First-principles data

Crystal & Space group & Method & Calculated band gap [eV] \\
\hline
Sc3GeSe2 & Immm & optB88-vdW & 0.00 \\
ordered Hg0.5Zn0.5S0.5Te0.5 & R3m & r2SCAN0 & 0.63 \\